DFT results

TiSi2 in P3212, Ca substituting for Ti, 1 in 9 / r²SCAN / density of states within about 0.4 eV of the Fermi energy: 0.454 states/eV per atom
B2 TiRu in Pm-3m, Cd substituting for Ru, 1 in 16 / GGA-PBEsol / density of states within about 0.4 eV of the Fermi energy: 0.390 states/eV per atom
Ag₃La₅ in P4/mmm, no. 123, Hf-for-La substitution (Hf_La) (next to 8 Ag and 6 La), site fraction 1/20 / r²SCAN+SOC / density of states within about 0.4 eV of the Fermi energy: 1.129 states/eV per atom
ordered Zr₀.₃₇₅Ti₀.₆₂₅N in F222, no. 22, B-for-N substitution (B_N) (site 2 of 5), site fraction 1/16 / GGA-PBEsol / density of states within about 0.4 eV of the Fermi energy: 0.397 states/eV per atom
Bi₂Ge₃S₆ in Cm, no. 8, As-for-S substitution (As_S) (site 3 of 6), site fraction 1/18 / r²SCAN / density of states within about 0.4 eV of the Fermi energy: 0.153 states/eV per atom
Mg3YPd4 in P4/mmm, neutral Mg vacancy (site 3 of 3), 32-atom cell / mBEEF / density of states within about 0.4 eV of the Fermi energy: 0.392 states/eV per atom
AuCoSn₂ in P3̄m1, no. 164, Cu-for-Au substitution (Cu_Au), 25% Cu-doped / optB86b-vdW / density of states within about 0.4 eV of the Fermi energy: 0.622 states/eV per atom
Ga₃Nb₁₀Sn₃ in P1, no. 1, neutral Nb vacancy (V_Nb) (site 5 of 6), 32 atoms per supercell / r²SCAN / density of states within about 0.4 eV of the Fermi energy: 0.586 states/eV per atom
Au3InBi2 in C2/m, Mg substituting for In, 1 in 6 / HSE (remark: doubtful) / density of states within about 0.4 eV of the Fermi energy: 0.292 states/eV per atom
Cr₃Se₈Sn₂ in C2/m, no. 12 / GGA-PBEsol / density of states within about 0.4 eV of the Fermi energy: 0.437 states/eV per atom / spin polarization near the Fermi level: 33.19 % / largest on-site spin moment: 2.739 Bohr magnetons
A15 Cr₃Ge / SCAN / density of states within about 0.4 eV of the Fermi energy: 0.723 states/eV per atom
Nb5Te4 in I4/m, V substituting for Nb (7-fold site), 1 in 15 / HSE / density of states within about 0.4 eV of the Fermi energy: 0.461 states/eV per atom
Au₂GaLaSi in P4/nmm, no. 129 / HSE / density of states within about 0.4 eV of the Fermi energy: 0.297 states/eV per atom
Ge₂Ni₂Pd₄Si in Amm2, no. 38, Au-for-Pd substitution (Au_Pd) (site 1 of 3), site fraction 1/16 / GGA-PBEsol / density of states within about 0.4 eV of the Fermi energy: 0.240 states/eV per atom
AuGa₄Pd₃Sr₂ in P4̄m2, no. 115, In-for-Ga substitution (In_Ga) (site 1 of 3), site fraction 1/16 / r²SCAN+rVV10 / density of states within about 0.4 eV of the Fermi energy: 0.471 states/eV per atom
InLaY₂ in I4̄m2, no. 119, neutral La vacancy (V_La), 36 atoms per supercell / vdW-DF3-opt1 / density of states within about 0.4 eV of the Fermi energy: 1.249 states/eV per atom
AgAu₆Sn in P6̄m2, no. 187, neutral Ag antisite on the Au site (Ag_Au) (site 2 of 2), 24 atoms per supercell / r²SCAN (remark: doubtful) / density of states within about 0.4 eV of the Fermi energy: 0.264 states/eV per atom
MgZnGa in P-6m2, In substituting for Zn, 1 in 12 / HISS / density of states within about 0.4 eV of the Fermi energy: 0.238 states/eV per atom
Au₈CuGe₂ in C2/m, no. 12 / LDA / density of states within about 0.4 eV of the Fermi energy: 0.289 states/eV per atom
α-elemental tantalum, substitutional Hf (Hf_Ta), site fraction 1/32 / r²SCAN / density of states within about 0.4 eV of the Fermi energy: 1.273 states/eV per atom
PuAl3 in Pm-3m / LDA / density of states within about 0.4 eV of the Fermi energy: 1.065 states/eV per atom / largest on-site spin moment: 4.738 Bohr magnetons
Au₂Ge₂ScY in P3m1, no. 156 / r²SCAN (remark: doubtful: the average over energy may be far from the value at the Fermi level itself, and can even change the other way) / density of states within about 0.4 eV of the Fermi energy: 0.406 states/eV per atom
Mo₃Nb₂Ta in Pmma, no. 51, neutral Nb antisite on the Ta site (Nb_Ta), 24 atoms per supercell / HSEsol / density of states within about 0.4 eV of the Fermi energy: 0.631 states/eV per atom
AlHfPt in P6̄2c, no. 190 / GGA-PBEsol / density of states within about 0.4 eV of the Fermi energy: 0.407 states/eV per atom
rhombohedral perovskite LaNiO₃ / r²SCAN+rVV10 / density of states within about 0.4 eV of the Fermi energy: 0.115 states/eV per atom / spin polarization near the Fermi level: 92.02 % / largest on-site spin moment: 1.000 Bohr magnetons
AsCo₁₂P₁₁Ta₆ in P31m, no. 157 / HSE / density of states within about 0.4 eV of the Fermi energy: 0.363 states/eV per atom
Al₃GaMn₁₆Ti₄ in P4̄3m, no. 215 / vdW-DF2 / density of states within about 0.4 eV of the Fermi energy: 1.272 states/eV per atom
Cl₆CsMnV in P312, no. 149, neutral H in an interstitial position (Hᵢ), 27 atoms per supercell / r²SCAN+rVV10 / density of states within about 0.4 eV of the Fermi energy: 0.189 states/eV per atom / spin polarization near the Fermi level: 100 % / total spin moment per cell: 22 Bohr magnetons / largest on-site spin moment: 4.532 Bohr magnetons
LaPt₂SiZn in P4/nmm, no. 129, Al-for-Zn substitution (Al_Zn), 12.5% Al-doped / optB88-vdW / density of states within about 0.4 eV of the Fermi energy: 0.675 states/eV per atom
MgY3Cu8 in Cm, Ag substituting for Cu (site 3 of 4), 1 in 24 / HSE / density of states within about 0.4 eV of the Fermi energy: 0.478 states/eV per atom
Al₃Ni₂Sc in P6₃/mmc, no. 194, neutral Al vacancy (V_Al) (4-fold site), 48 atoms per supercell / vdW-DF-cx / density of states within about 0.4 eV of the Fermi energy: 0.420 states/eV per atom
AgGa₂Pt in Pmc2₁, no. 26 / optPBE-vdW (remark: doubtful) / density of states within about 0.4 eV of the Fermi energy: 0.295 states/eV per atom